First-principles data

## hexagonal close-packed nickel, spin-unpolarized
DFT-PBEsol results
total energy relative to the FM-initialised calculation: 53.73 meV per Ni atom